Simulation summary

initially bare hexagonal La2O3(0001), after replacing 1.7 O per nm² by 2 F each, removal of one surface atom as LaF3(g), 1.20 nm² cell | RPBE//r2SCAN+rVV10 (remark: not checked against measurements; an upper bound) | energy required for removal at the least strongly held site found, any ligands being taken from the surface: 3.86 eV
rhodium (111) surface, bare before adsorption, with 5.4 × 10¹⁴ F atoms/cm² adsorbed, removal of one surface atom as Rh(g), 0.75 nm² surface cell | RPBE//r2SCAN+rVV10 (remark: not checked against measurements; an upper bound; r2SCAN+rVV10's magnetism here may be an artefact) | energy required for removal at the least strongly held site found, any ligands being taken from the surface: 5.21 eV
Ge(111)-H surface (one H on each top Ge atom) at an adsorbed HCl coverage of 3.2 per nm², removal of one surface atom as GeCl4(g), 1.25 nm² surface cell | RPBE//r2SCAN+rVV10 (remark: not checked against measurements; a rebuilt layer, which a real surface needn't reach; an upper bound) | energy required for removal at the least strongly held site found, any ligands being taken from the surface: 1.85 eV
SrTiO3(001) (tetragonal, TiO2-terminated), bare before adsorption of 2.5 HF per nm², removal of one surface atom as H2O(g), 1.21 nm² surface cell | HSE06//r2SCAN+rVV10 (remark: not checked against measurements; a rebuilt layer, which a real surface needn't reach; an upper bound) | energy required for removal at the least strongly held site found, any ligands being taken from the surface: 1.19 eV
iridium (111) surface, bare before adsorption, with 23.6 × 10¹⁴ O atoms/cm² adsorbed, removal of one surface atom as IrO2(g), 0.76 nm² surface cell | r2SCAN+rVV10 (remark: not checked against measurements; a rebuilt layer, which a real surface needn't reach; an upper bound; r2SCAN+rVV10's magnetism here may be an artefact) | energy required for removal at the least strongly held site found, any ligands being taken from the surface: 5.41 eV
silver (111) surface, bare before adsorption, with 13.9 × 10¹⁴ O atoms/cm² adsorbed, removal of one surface atom as AgO(g), 0.86 nm² surface cell | r2SCAN+rVV10 (remark: not checked against measurements; a rebuilt layer, which a real surface needn't reach; an upper bound) | energy required for removal at the least strongly held site found, any ligands being taken from the surface: 4.96 eV
rearranged form of bare β-Si3N4(0001), after adsorbing 9.3 HF per nm², removal of one surface atom as SiF4(g), 1.50 nm² cell | r2SCAN+rVV10 (remark: not checked against measurements; a rebuilt layer, which a real surface needn't reach; an upper bound) | energy required for removal at the least strongly held site found, any ligands being taken from the surface: 2.20 eV
ruthenium (0001) surface, bare before adsorption, with 4.0 × 10¹⁴ I atoms/cm² adsorbed, removal of one surface atom as RuI3(g), 0.76 nm² surface cell | r2SCAN+rVV10 (remark: not checked against measurements; an upper bound) | energy required for removal at the least strongly held site found, any ligands being taken from the surface: 11.17 eV
initially clean NbN(100) with 5.2 nm⁻² of N replaced, each by 3 F, removal of one surface atom as NbF2(g), 0.78 nm² surface cell | r2SCAN+rVV10 (remark: not checked against measurements; a rebuilt layer, which a real surface needn't reach; an upper bound; the slab may be too thin) | energy required for removal at the least strongly held site found, any ligands being taken from the surface: 5.30 eV
bare 2×2-reconstructed Si(111) containing adatoms and rest atoms, following fluorine adsorption to 19.5 × 10¹⁴ cm⁻², removal of one surface atom as SiF4(g), 1.53 nm² surface cell | r2SCAN+rVV10 (remark: not checked against measurements; a rebuilt layer, which a real surface needn't reach; an upper bound) | energy required for removal at the least strongly held site found, any ligands being taken from the surface: 1.59 eV
niobium (110) surface, bare before adsorption, with 26.1 × 10¹⁴ F atoms/cm² adsorbed, removal of one surface atom as NbF4(g), 0.92 nm² surface cell | rev-vdW-DF2//r2SCAN+rVV10 (remark: not checked against measurements; a rebuilt layer, which a real surface needn't reach; an upper bound) | energy required for removal at the least strongly held site found, any ligands being taken from the surface: 2.21 eV
initially bare CoSi2(111), ending in a Si-Co-Si trilayer, after adsorbing 16.4 Cl per nm², removal of one surface atom as Co(g), 1.10 nm² cell | RPBE//r2SCAN+rVV10 (remark: not checked against measurements; a rebuilt layer, which a real surface needn't reach; an upper bound; r2SCAN+rVV10's magnetism here may be an artefact) | energy required for removal at the least strongly held site found, any ligands being taken from the surface: 5.11 eV
diamond(111), with one H on each top C atom, after adsorbing 2.3 H per nm², removal of one surface atom as CH(g), 0.88 nm² surface cell | r2SCAN+rVV10 (remark: not checked against measurements; a rebuilt layer, which a real surface needn't reach; an upper bound) | energy required for removal at the least strongly held site found, any ligands being taken from the surface: 10.04 eV
initially bare anatase TiO2(001), after replacing 5.5 O per nm² by 2 Cl each, removal of one surface atom as TiCl4(g), 1.28 nm² cell | r2SCAN+rVV10 (remark: not checked against measurements; a rebuilt layer, which a real surface needn't reach; an upper bound; the starting surface has a lower form) | energy required for removal at the least strongly held site found, any ligands being taken from the surface: 0.75 eV
initially clean ZrN(100) with 1.2 nm⁻² of N replaced, each by 2 O, removal of one surface atom as NO(g), 0.84 nm² surface cell | rev-vdW-DF2//r2SCAN+rVV10 (remark: not checked against measurements; an upper bound) | energy required for removal at the least strongly held site found, any ligands being taken from the surface: 8.23 eV
otherwise bare amorphous InGaZnO4 slab carrying 3.4 adsorbed HF per nm², removal of one surface atom as GaF3(g), 1.16 nm² surface cell | HSE06//r2SCAN+rVV10 (remark: not checked against measurements; a rebuilt layer, which a real surface needn't reach; an upper bound; one patch of a glass that a learned potential made) | energy required for removal at the least strongly held site found, any ligands being taken from the surface: 5.82 eV